Computed values

compound & theory & remark & result \\
\hline
AlAs/In0.3125Ga0.6875As0.125P0.875 heterostructure on a (001) GaAs substrate & HSE06 with spin–orbit coupling & - & electron barrier from the first layer into the second 0.074 eV; hole barrier from the first layer into the second -0.203 eV; calculated first layer's gap 1.971 eV; calculated second layer's gap 1.842 eV \\
In0.375Ga0.625As0.4375P0.5625/Al0.1875Ga0.8125As0.75P0.25 heterostructure on a (001) GaAs substrate & HSE06 with spin–orbit coupling & - & electron barrier from the first layer into the second 0.264 eV; hole barrier from the first layer into the second -0.008 eV; calculated first layer's gap 1.476 eV; calculated second layer's gap 1.731 eV \\
In0.9375Al0.0625P0.6875Sb0.3125/Al0.5625Ga0.4375Sb heterostructure on a (110) InP0.5Sb0.5 substrate & HSE06 with spin–orbit coupling & - & electron barrier from the first layer into the second 0.976 eV; hole barrier from the first layer into the second -0.195 eV; calculated first layer's gap 0.304 eV; calculated second layer's gap 1.086 eV \\
Si/Si0.4375Ge0.5625 heterostructure on a (110) Si substrate & HSE06 with spin–orbit coupling & - & electron barrier from the first layer into the second 0.123 eV; hole barrier from the first layer into the second -0.606 eV; calculated first layer's gap 1.123 eV; calculated second layer's gap 0.640 eV \\
Ba0.5Pb0.5HfO3/Ba0.5Pb0.5SnO3 heterostructure on a (001) Ba0.5Pb0.5HfO3 substrate & a dielectric-dependent hybrid with spin–orbit coupling & this method failed a lab check: barrier for electrons & electron barrier from the first layer into the second -2.137 eV \\
Si0.28125Ge0.71875/Si0.75Ge0.25 heterostructure on a (001) Si0.25Ge0.75 substrate & HSE06 with spin–orbit coupling & - & electron barrier from the first layer into the second -0.467 eV; hole barrier from the first layer into the second 0.253 eV; calculated first layer's gap 0.917 eV; calculated second layer's gap 0.704 eV \\
GaP/AlAs0.25P0.75 heterostructure on a (110) GaP substrate & HSE06 with spin–orbit coupling & - & electron barrier from the first layer into the second -0.624 eV; hole barrier from the first layer into the second 0.337 eV; calculated first layer's gap 2.218 eV; calculated second layer's gap 1.931 eV \\
Al0.5Ga0.5As/AlAs0.8125P0.1875 heterostructure on a (001) Al0.5Ga0.5As substrate & HSE06 with spin–orbit coupling & - & electron barrier from the first layer into the second -0.359 eV; hole barrier from the first layer into the second 0.353 eV; calculated first layer's gap 1.955 eV; calculated second layer's gap 1.950 eV \\
InAs0.1875P0.3125Sb0.5/In0.3125Al0.1875Ga0.5As0.4375Sb0.5625 heterostructure on a (001) GaSb substrate & HSE06 with spin–orbit coupling & - & electron barrier from the first layer into the second 0.196 eV; hole barrier from the first layer into the second 0.028 eV; calculated first layer's gap 0.325 eV; calculated second layer's gap 0.549 eV \\
GaAs0.25Sb0.75/In0.9375Ga0.0625As heterostructure on a (001) GaSb substrate & HSE06 with spin–orbit coupling & - & electron barrier from the first layer into the second -0.583 eV; hole barrier from the first layer into the second 0.499 eV; calculated first layer's gap 0.325 eV; calculated second layer's gap 0.241 eV \\
In0.5Ga0.5As/In0.5625Al0.4375As heterostructure on a (001) InP substrate & HSE06 with spin–orbit coupling & - & electron barrier from the first layer into the second 0.408 eV; hole barrier from the first layer into the second 0.233 eV; calculated first layer's gap 0.652 eV; calculated second layer's gap 1.293 eV \\
Sr0.5Pb0.5Zr0.25Ge0.75O3/PbTiO3 heterostructure on a (001) Sr0.5Pb0.5Zr0.25Ge0.75O3 substrate & a dielectric-dependent hybrid with spin–orbit coupling & this method failed a lab check: barrier for electrons & electron barrier from the first layer into the second -0.937 eV \\
Si0.75Ge0.25/Si0.9375Sn0.0625 on Si(001) & HSE06 with spin–orbit coupling & - & electron barrier from the first layer into the second -0.099 eV; hole barrier from the first layer into the second 0.009 eV; calculated first layer's gap 0.935 eV; calculated second layer's gap 0.846 eV \\
Hg0.5Mg0.5Te/CdTe heterostructure on a (110) CdTe substrate & HSE06 with spin–orbit coupling & - & electron barrier from the first layer into the second 0.173 eV; hole barrier from the first layer into the second -0.060 eV; calculated first layer's gap 1.154 eV; calculated second layer's gap 1.266 eV \\
Al0.6875Ga0.3125As/Al0.1875Ga0.8125As heterostructure on a (001) GaAs substrate & HSE06 with spin–orbit coupling & - & electron barrier from the first layer into the second -0.130 eV; hole barrier from the first layer into the second -0.290 eV; calculated first layer's gap 1.954 eV; calculated second layer's gap 1.534 eV \\
In0.0625Al0.9375As/In0.125Ga0.875As heterostructure on a (110) GaAs substrate & HSE06 with spin–orbit coupling & - & electron barrier from the first layer into the second -0.232 eV; hole barrier from the first layer into the second -0.558 eV; calculated first layer's gap 1.897 eV; calculated second layer's gap 1.108 eV \\